Calculated properties

When TiVCo (space group Cmcm) is calculated with DFT (r2SCAN), the net magnetic moment μ is 0.3 μ_B/atom.
When Ti₉ZnIn₂ (space group #123) is calculated with DFT (r2SCAN), the net magnetic moment μ is 1.1 μ_B/atom.
We ran DFT (r2SCAN) on VNiPd (space group #12) and found that its net magnetic moment μ is 0.0 μ_B/atom.
We ran DFT (r2SCAN) on W₂Mn₂₁C₆ (space group #225) and found that its net magnetic moment μ is 0.5 μ_B/atom.
When MnPd₅Au₂ (space group #139) is calculated with DFT (r2SCAN), the net magnetic moment μ is 0.0 μ_B/atom.
We ran DFT (r2SCAN) on ScV₅Ge₅ (space group #12) and found that its net magnetic moment μ is 0.1 μ_B/atom.
When trinickel aluminide (Ni₃Al) (space group #59) is calculated with DFT (r2SCAN), the net magnetic moment μ is 0.0 μ_B/atom. Experimentally, Ni3Al (L12, Pm-3m) has a saturation moment per atom of 0.0575 μB.
When Na2Ce2CrS6 (space group C2/m) is calculated with DFT (r2SCAN), the net magnetic moment μ is 0.4 μ_B/atom.